{"formula": "InGaZnO4", "case": "recoiling O atom, layered Ga/Zn-ordered phase, b < a < c, coordinated to 1 Ga + 3 In, 182 atoms, T = 0 K, direction [-1 0.49 -0.37] at 60° to the closest bond, passing 0.8 Å from the Zn atom 3.7 Å along the path, one run at 20.6 eV recoil", "xc": "HSE06 on r2SCAN geometries", "remark": "not checked against measurements; may depend on the k-points and the cell's size", "total formation energy of the relaxed residual defects [eV]": 6.23}
{"formula": "CoSi", "sg": "P2_13", "case": "free-standing 1.75 nm thick (100) film, 32 atomic planes, top and bottom both Co/Si-terminated, each 0.87 Å from the next Co/Si layer inward as cut, ordered overlayer of 5.2 F adatoms per nm² on the upper surface", "xc": "PBEsol + non-self-consistent spin-orbit coupling on rescaled r2SCAN geometries", "remark": "functionals differ widely on its moments", "DOS(E_F) normalised by the number of atoms in the conductor [states/(eV atom)]": 0.480}